Compound & Symmetry & System & Method & Result \\
\hline
Nb$_{2}$MoPt & Fm$\bar{3}$m & - & DFT-PBEsol & density of states N(E) averaged over approximately E$_{F}$ ± 0.2 eV 1.239 states/eV per atom; average Fermi velocity 3.223 10⁵ m/s; polycrystalline shear modulus in the Voigt-Reuss-Hill approximation 52.14 GPa; E$_{VRH}$ 145.9 GPa; C$_{11}$ 268.1 GPa; C$_{12}$ 226.6 GPa \\
SiGe$_{7}$ & P$\bar{4}$m2 & pressure: 2 GPa & DFT-r2SCAN & theoretical E$_{g}$ (direct) 0.779 eV \\
ScFe$_{2}$In & Fm$\bar{3}$m & - & SevenNet-0 (machine-learned potential) & E$_{form}$ -0.1 eV per atom \\
In2Al3AsSb4 & R3m & - & r²SCAN+SOC & V/N 30 Å³ per atom \\
MgAgAs-type ErPtSb & - & - & WC & density of states N(E) averaged over approximately E$_{F}$ ± 0.2 eV 5.919 states/eV per atom; average Fermi velocity 0.381 10⁵ m/s; spin polarization near E$_{F}$ -94.81 %; largest single-site spin moment (m$_{max}$) 2.607 Bohr magnetons \\
ReNi$_{5}$ & P$\bar{6}$2m & - & DFT-r2SCAN & crystallographic density D$_{x}$ 12.00 g/cm^3; ⟨d$_{NN}$⟩ 2.497 Å; lattice parameter along the a axis 4.329 Å; c-axis lattice parameter 4.089 Å; ⟨d$_{NN}$⟩ (Re site, 12-fold coordination) 2.502 Å \\
Ti$_{4}$CAs$_{2}$N & P$\bar{3}$m1 & - & DFT-PBEsol & V/N 13 Å³ per atom \\
In2GaAlSb4 & R3m & - & PET-OMAD-S+D3(BJ) (machine-learned potential) & E$_{form}$ 0.0 eV per atom \\
MgCd$_{3}$Te$_{3}$Se & Pm & - & DFT-PBEsol & v$_{t}$ (polycrystal) 1.573 km s⁻¹; θ$_{D}$^el 165.4 K \\
InGa$_{2}$AlAs$_{4}$ & Pmm2 & +0.8% equibiaxial strain in (100) & SevenNet-0 (machine-learned potential) & V/N 25 Å³ per atom \\
Mg2ScTaO6 & R3 & - & DFT (LDA) & theoretical bandgap energy 4.3 eV \\
La$_{2}$Rh$_{6}$BC & Fm$\bar{3}$m & - & HISS & density of states N(E) averaged over approximately E$_{F}$ ± 0.2 eV 0.263 states/eV per atom \\